Computed values

formula; system; theory; remark; result
β-Si3N4(0001) with 6.0 NH2 and 6.0 NH per nm²; "reaction Al-N-H* + AlCl3 → Al-N-AlCl2* + HCl (next cycle's ligand exchange; following N-H* + AlMe3 → N-AlMe2* + CH4 and then N-AlMe2* + NH3 → N-AlMe(NH2)* + CH4 and then N-AlMe(NH2)* + NH3 → N-Al(NH2)2* + CH4; the grafted Al is bonded to one N and two NH2 of the surface), 1.50 nm² cell"; r²SCAN+rVV10; -; "zero-point energy correction to the activation barrier from the adsorbed state -0.10 eV; ΔZPE (separated reactants → transition state) -0.07 eV; ZPE correction to the pre-reaction adsorption energy 0.03 eV; ZPE correction to the reaction energy from separated reactants to separated products -0.11 eV"
otherwise clean (110)-oriented GaAs surface; reaction C2H5* + H* → C2H6(g) (recombinative desorption) at two top atoms that face each other across a trough (Ga-C2H5 and As-H), 1.35 nm² supercell; r²SCAN+rVV10; -; "change in activation barrier due to zero-point energy -0.07 eV; ΔZPE of reaction (to separated products) 0.06 eV"
hydroxylated wurtzite ZnO(0001) facet with bridging OH groups at a density of 5.6 per square nanometre; "reaction O-H* + O-ZnMe* → (O)2Zn* + CH4 (later ligand exchange; following O-H* + ZnMe2 → O-ZnMe* + CH4; the grafted Zn is bonded to one O and one OH of the surface), cell area 1.08 nm²"; r²SCAN+rVV10; the polar slab has an unscreened field; ΔE_ZPE for the activation barrier -0.10 eV
hydroxylated α-Al2O3(0001), with 15.3 bridging OH per nm²; "reaction O-H* + (O)2HfCl2* → (O)3HfCl* + HCl (later ligand exchange; following O-H* + HfCl4 → O-HfCl3* + HCl and then O-H* + O-HfCl3* → (O)2HfCl2* + HCl; the grafted Hf is bonded to two O and one OH of the surface), 1.37 nm² cell"; r²SCAN+rVV10; the saddle may be that of another motion; change in activation barrier due to zero-point energy -0.15 eV
clean Si(001)-2×1 at an in-plane strain of +1.5%; "reaction Ge2H6(g) → GeH3* + GeH3* (dissociative adsorption; the two halves go to facing atoms of two dimer rows) at whichever two nearby dimer atoms give the lowest path (bare Si and bare Si), 2.44 nm² supercell"; r²SCAN+rVV10; -; "zero-point energy correction to the activation energy from the adsorbed state 0.02 eV; ZPE correction to the adsorption energy of the unreacted adsorbed state -0.02 eV"
hydroxylated HfO2(001) of the monoclinic phase, with 7.6 bridging OH groups per nm²; "reaction O-H* + O-SiH3* → (O)2SiH2* + H2 (later ligand exchange; following O-H* + SiH3(NiPr2) → O-SiH3* + HNiPr2; the grafted Si is bonded to one O of the surface), cell area 1.06 nm²"; r²SCAN+rVV10; -; ΔE_ZPE for the activation barrier -0.09 eV
bare monoclinic ZrO2(-111); ligand transfer O* + BF3 → O-BF2* + F*, which hands F to a top Zr atom (originally bonded to 6 O), 1.33 nm² cell; r²SCAN+rVV10; the saddle covers only a later part of the step; "zero-point correction to the activation barrier from the adsorbed state -0.02 eV; ΔZPE of the transition state relative to the separated reactants 0.03 eV"
pristine anatase TiO2(101); etch step NF3(g) → F (on 1 Ti) + F (on 2 Ti) + NF (on 1 O), which frees NOF, with the surface's Ti-O and Ti-O parted (NF3 breaking its N-F bond), 1.16 nm² supercell; r²SCAN+rVV10; -; "zero-point correction to the activation barrier from the adsorbed state -0.06 eV; ΔZPE of the transition state relative to the separated reactants -0.02 eV; ZPE correction to the adsorption energy before reaction 0.04 eV; change in zero-point energy from the separated reactants to the product -0.02 eV"
otherwise H-terminated Ge(001)-(2×1); "reaction SnH3* + H* → SnH2* + H2(g) (elimination from an adsorbed fragment; the group's H leaves with the other site's H) at neighbouring atoms of two dimers in one row (Ge-SnH3 and Ge-H), 2.56 nm² supercell"; r²SCAN+rVV10; -; "change in activation barrier due to zero-point energy -0.09 eV; ΔZPE of reaction (to separated products) -0.11 eV"
a-SiO2 surface, F surface density 4.1 nm⁻²; ligand transfer F* + SiCl3(CH3) → Cl* + SiFCl2(CH3), which hands Cl to a top Si atom (originally bonded to 3 O and 1 F), 1.45 nm² supercell; r²SCAN+rVV10; "one patch of a glass that a learned potential made; the surface is metastable, as it has a lower form"; "zero-point correction to the activation barrier from the adsorbed state -0.01 eV; ΔZPE of the transition state relative to the separated reactants 0.00 eV; ZPE correction to the adsorption energy before reaction 0.01 eV; ZPE correction to the reaction energy (separated reactants → separated products) -0.01 eV"
bare RuO2 film surface, (110) orientation; reaction H2O → OH* + H* (dissociative adsorption), 1.18 nm² supercell; r²SCAN+rVV10; r2SCAN+rVV10's magnetism here may be an artefact; "zero-point energy correction to the activation energy from the adsorbed state -0.12 eV; ZPE(TS) − ZPE(separated reactants) 0.01 eV; ZPE correction to the adsorption energy of the unreacted adsorbed state 0.13 eV; zero-point correction to ΔE_rxn, from the separated reactants to the product 0.10 eV"
otherwise H-covered 4H-SiC(11-20); reaction F* + H* → HF(g) (recombinative desorption) at two bonded surface atoms (Si-F and C-H), 1.07 nm² cell; r²SCAN+rVV10; -; "ΔE_ZPE for the activation barrier -0.08 eV; ΔZPE of the reaction to the separated products -0.14 eV"
bare AlN(10-10); "reaction C3H8(g) → CH(CH3)2* + H* (dissociative adsorption; CH(CH3)2 goes to the Al atom and H to the N atom) at two bonded surface atoms (bare Al and bare N), 1.23 nm² supercell"; r²SCAN+rVV10; -; "zero-point energy correction to the activation energy from the adsorbed state -0.13 eV; ZPE(TS) − ZPE(separated reactants) -0.10 eV; ZPE correction to the adsorption energy of the unreacted adsorbed state 0.04 eV; zero-point correction to ΔE_rxn, from the separated reactants to the product 0.01 eV"
otherwise clean AlAs(110); reaction CH3* + H* → CH4(g) (recombinative desorption) at two bonded surface atoms (Al-CH3 and As-H), 1.36 nm² cell; r²SCAN+rVV10; -; "ΔE_ZPE for the activation barrier -0.06 eV; ΔZPE of the reaction to the separated products 0.05 eV"
bare p(2×2)-reconstructed Si0.5Ge0.5(100) with buckled dimers; etch step PF3(g) → F (on 1 Si) + PF2 (on 1 Ge) (PF3 breaking its P-F bond), cell area 1.22 nm²; r²SCAN+rVV10; one random arrangement of the alloy; "ZPE correction to the activation energy from the adsorbed state -0.05 eV; ΔZPE (separated reactants → TS) 0.00 eV; zero-point energy correction to the adsorption energy prior to reaction 0.05 eV; zero-point vibrational energy (ZPVE) contribution to the reaction energy from isolated reactants to product 0.01 eV"
a-Si2N2O slab carrying 1.7 NH2, 3.4 OH and 3.4 NH per nm² of surface; etch step (*NH)2(*O)SiF + HF(g) + NH3(g) → (*NH)2SiF2 + *OH + NH3(g) (HF breaking the Si-O back bond, with NH3 as the proton's relay), Si–F = 1.59 Å, Si–O = 1.64 Å and Si–N = 1.69/1.71 Å at the reacting Si before scission of its 1.64 Å bond, 1.18 nm² supercell; r²SCAN+rVV10; "a proton is already shared or passed in the adsorbed state; one patch of a glass that a learned potential made; one site of one small amorphous model; the surface is metastable, as it has a lower form"; "ZPE correction to the activation energy from the adsorbed state 0.12 eV; zero-point contribution to the pre-reaction co-adsorption energy of the two molecules 0.13 eV"
fluorinated (111) surface of cubic bixbyite Y2O3, 3.1 F atoms/nm²; ligand transfer F* + SiHCl(CH3)2 → Cl* + SiHF(CH3)2, which hands Cl to a top Y atom (originally bonded to 3 O and 3 F), 1.94 nm² supercell; r²SCAN+rVV10; the reagent may bind far more strongly at the surface's O; "zero-point correction to the activation barrier from the adsorbed state 0.00 eV; ZPE correction to the adsorption energy before reaction 0.02 eV"
clean InAs(001)-β2(2×4); reaction SiH4(g) → SiH3* + H* (dissociative adsorption) at the two atoms of one dimer (bare As and bare As), first-layer dimer, supercell area 2.96 nm²; r²SCAN+rVV10; -; "zero-point energy correction to the activation energy from the adsorbed state -0.08 eV; ZPE(TS) − ZPE(separated reactants) -0.05 eV; ZPE correction to the adsorption energy of the unreacted adsorbed state 0.03 eV; zero-point correction to ΔE_rxn, from the separated reactants to the product 0.03 eV"
H-passivated InN(0001); "reaction GeH4(g) + H* → GeH3* + H2(g) (exchange with a surface group; the molecule's H atom bonds to the surface group's H atom, and the rest of the molecule stays on the surface) at a surface In atom, fractional H surface coverage 0.75, slab supercell with 1.30 nm² surface area per side"; r²SCAN+rVV10; -; "zero-point energy correction to the activation energy from the adsorbed state -0.06 eV; ZPE(TS) − ZPE(separated reactants) -0.04 eV; ZPE correction to the adsorption energy of the unreacted adsorbed state 0.01 eV; ZPE correction to the reaction energy, separated reactants → separated products -0.08 eV"
otherwise clean (110)-oriented AlSb surface; reaction C2H5* + H* → C2H6(g) (recombinative desorption) at two top atoms that face each other across a trough (Al-C2H5 and Sb-H), 1.61 nm² supercell; r²SCAN+rVV10; -; "change in activation barrier due to zero-point energy -0.06 eV; ΔZPE of reaction (to separated products) 0.10 eV"
clean Ru(0001) slab; etch step CHF3(g) → CHF2 (on 2 Ru) + F (on 1 Ru) (CHF3 breaking its C-F bond), 1.01 nm² supercell; r²SCAN+rVV10; its electronic state is in doubt; "zero-point correction to the activation barrier from the adsorbed state -0.13 eV; ΔZPE of the transition state relative to the separated reactants -0.12 eV"
clean Nb(110) slab; etch step CH3F(g) → CH3 (on 3 Nb) + F (on 3 Nb) (CH3F breaking its C-F bond), 1.23 nm² supercell; r²SCAN+rVV10; -; "zero-point correction to the activation barrier from the adsorbed state -0.10 eV; ΔZPE of the transition state relative to the separated reactants -0.07 eV; ZPE correction to the adsorption energy before reaction 0.03 eV; change in zero-point energy from the separated reactants to the product -0.10 eV"
clean monoclinic WO3(001) surface; etch step CHF3(g) → CHF2 (on 1 O) + F (on 1 W) (CHF3 breaking its C-F bond), 1.08 nm² supercell; r²SCAN+rVV10; -; "zero-point correction to the activation barrier from the adsorbed state -0.03 eV; ΔZPE of the transition state relative to the separated reactants 0.00 eV; ZPE correction to the adsorption energy before reaction 0.03 eV; change in zero-point energy from the separated reactants to the product 0.04 eV"
Ge(001) 2×1 surface without co-adsorbates; reaction Br* + H* → HBr(g) (recombinative desorption) at facing atoms of two dimer rows (Ge-Br and Sn-H), 2.56 nm² supercell; r²SCAN+rVV10; -; "change in activation barrier due to zero-point energy -0.05 eV; ΔZPE of reaction (to separated products) -0.04 eV"
θ-TaN(0001), with a full layer of NH in the places of the next N; reaction N-H* + SiMe3(NMe2) → N-SiMe3* + HNMe2 (first ligand exchange), 0.89 nm² cell; r²SCAN+rVV10; its electronic state is in doubt; "zero-point energy correction to the activation energy from the adsorbed state 0.00 eV; ZPE(TS) − ZPE(separated reactants) 0.01 eV; ZPE correction to the adsorption energy of the unreacted adsorbed state 0.01 eV; ZPE correction to the reaction energy, separated reactants → separated products 0.04 eV"
otherwise clean (110)-oriented GaSb surface; "reaction Ga(CH3)2* → GaCH3* + CH3* (decomposition of an adsorbed fragment; the group's CH3 moves to a surface Ga atom that is three or more bonds from its site, and its Ga atom bonds to a surface Sb atom that is two bonds from its site) at two bonded surface atoms (Ga-CH3 and Sb-Ga(CH3)2), 1.58 nm² supercell"; r²SCAN+rVV10; -; "ZPE correction to E_a (initial state of the path as reference) -0.02 eV; ZPE correction to the reaction energy 0.00 eV"
H-passivated Ge0.875Sn0.125(001)-2×1, except at the reaction site, pseudomorphic to Ge with −1.9% in-plane strain; reaction Si2H6(g) → SiH3* + SiH3* (dissociative adsorption) at the two atoms of one dimer (bare Ge and bare Ge), 2.56 nm² supercell; r²SCAN+rVV10; one random arrangement of the alloy; "zero-point energy correction to the activation energy from the adsorbed state 0.02 eV; ZPE(TS) − ZPE(separated reactants) 0.04 eV; ZPE correction to the adsorption energy of the unreacted adsorbed state 0.02 eV; zero-point correction to ΔE_rxn, from the separated reactants to the product 0.04 eV"
bare bixbyite In2O3(111); ligand transfer O* + MoF6 → O-MoF5* + F*, which hands F to a top In atom (originally bonded to 5 O), 1.78 nm² cell; r²SCAN+rVV10; -; "zero-point correction to the activation barrier from the adsorbed state -0.03 eV; ΔZPE of the transition state relative to the separated reactants 0.03 eV; ZPE correction to the adsorption energy before reaction 0.06 eV"
clean (111) surface of Al; "reaction Co(C5H5)(CO)* → Co(C5H5)* + CO* (further dissociation; following CoCp(CO)2 → Co(C5H5)(CO)* + CO*; the grafted Co is bonded to three Al of the surface), 1.10 nm² supercell"; r²SCAN+rVV10; -; "change in activation barrier due to zero-point energy -0.03 eV; ZPE correction to the reaction energy -0.03 eV"
OH-functionalized amorphous InGaZnO4 (6.9 groups/nm²); "reaction O-ZnMe* + H2O → O-Zn(OH)* + CH4 (co-reactant's ligand exchange; following O-H* + ZnMe2 → O-ZnMe* + CH4; the grafted Zn is bonded to two O of the surface), cell area 1.16 nm²"; r²SCAN+rVV10; one patch of a glass that a learned potential made; "zero-point energy correction to the activation barrier from the adsorbed state -0.12 eV; ΔZPE (separated reactants → transition state) -0.01 eV; ZPE correction to the pre-reaction adsorption energy 0.11 eV; ZPE correction to the reaction energy from separated reactants to separated products 0.08 eV"
clean (0001) surface of Co; "reaction F* + SiF3* → SiF4 (ligand's removal by a reducing agent's fragment; following SiF4 → SiF3* + F*; the grafted Si is bonded to one Co of the surface), 0.84 nm² supercell"; r²SCAN+rVV10; -; "change in activation barrier due to zero-point energy 0.00 eV; ΔZPE of reaction (to separated products) 0.03 eV"
clean GaN(10-10) with one Sc atom substituted at the nearest same-type surface site not bonded to the reaction site; "reaction Ga(CH3)3(g) → Ga(CH3)2* + CH3* (dissociative adsorption; Ga(CH3)2 goes to the N atom and CH3 to the Ga atom) at two bonded surface atoms (bare Ga and bare N), 1.32 nm² supercell"; r²SCAN+rVV10; -; "zero-point energy correction to the activation energy from the adsorbed state 0.00 eV; ZPE(TS) − ZPE(separated reactants) 0.05 eV; ZPE correction to the adsorption energy of the unreacted adsorbed state 0.05 eV; zero-point correction to ΔE_rxn, from the separated reactants to the product 0.06 eV"